Computed values

[DD-RSH-CAM] 2H-molybdenum(IV) selenide, point defect Fe_Mo (remark: less sure for a partly filled d or f shell; this method missed its lab check): (0/-) charge transition level above the VBM = 0.61 eV, (0/-) charge transition level below the CBM = 0.78 eV, (-/2-) charge transition level above the VBM = 1.03 eV, (-/2-) charge transition level below the CBM = 0.35 eV
[hybrid DFT (HSE06)] α-aluminum(III) oxide, C_O–Hᵢ pair, spin magnetic moments of 1 and 0 μB in charge states 0 and -1, respectively: (0/-) charge transition level above the VBM = 3.61 eV, (0/-) charge transition level below the CBM = 4.50 eV